Computed values

Calculations on Cu<sub>2</sub>ZrP<sub>2</sub> (P-3m1, No. 164) (fixed Cu<sub>2</sub>ZrAs<sub>2</sub> cell) with DFT-PBEsol yield a lowest optical phonon at the zone centre (negative if imaginary) of 87.20 cm⁻¹.